Computed values

slab model of the monoclinic ZrO2 (001) surface (P21/c, free-standing, 6 cation layers), (2×1) surface supercell, unpassivated, 1 La_Zr + 1 F_O per 54 Å², dopants in the subsurface (second) cation layer
functional: r2SCAN on r2SCAN+rVV10 geometries
remark: the same calculation in r2SCAN+rVV10 missed its lab check
seg. energy w.r.t. mid-film (negative means favorable): -0.409 eV per La